Simulation summary

r2SCAN run on YCuGa (P-6m2) finished: shortest Cu–Ga bond length = 2.49 Å, shortest Y–Ga bond length = 3.06 Å